CaNi3Al2 (P6/mmm, No. 191) (pressurized to 4 GPa) was studied in SevenNet-l3i5 (machine-learned potential) (remark: without LO-TO splitting), where its highest zone-center phonon frequency equals 422 cm-1.
TiSi2C3 (P6_3mc, No. 186) was studied in PBEsol (remark: without LO-TO splitting), where its highest zone-center phonon frequency equals 853 cm-1.
Within rVV10, GeSbTe3 (R-3, No. 148) (remark: without LO-TO splitting) is found to have a highest zone-center phonon frequency of 265 cm-1.
Mg2LaNbO6 (I4/m, No. 87) was studied in MACE-MPA-0 (machine-learned potential) (remark: without LO-TO splitting), where its highest zone-center phonon frequency equals 851 cm-1.
Ti3Sn (Pm-3m, No. 221) was studied in PET-MAD-S 1.6 (machine-learned potential) (remark: without LO-TO splitting), where its highest zone-center phonon frequency equals 254 cm-1.
WC-type NbN (P-6m2) (+3.6% shear strain between [11-20] and [0001]) was studied in LDA (remark: without LO-TO splitting), where its highest zone-center phonon frequency equals 590 cm-1.
Within HSE06, Pt2CoAl3 (P4/mmm, No. 123) (-0.75% [110] uniaxial strain) (remark: without LO-TO splitting) is found to have a highest zone-center phonon frequency of 390 cm-1.
ordered ZnS0.4Te0.6 (I-4m2, No. 119) was studied in PBEsol (remark: without LO-TO splitting), where its highest zone-center phonon frequency equals 282 cm-1.
Fe7Ni (Im-3m, No. 229) was studied in r2SCAN (remark: without LO-TO splitting), where its highest zone-center phonon frequency equals 321 cm-1.
stannite Cu2ZnGeTe4 was studied in PBEsol (remark: without LO-TO splitting), where its highest zone-center phonon frequency equals 220 cm-1.
Within HSE06, WPt5 (P-62m) (+3% uniaxial strain along [1-100]) (remark: without LO-TO splitting) is found to have a highest zone-center phonon frequency of 189 cm-1.
CaAgLaGa (F-43m, No. 216) was studied in PBEsol+D3 (remark: without LO-TO splitting), where its highest zone-center phonon frequency equals 172 cm-1.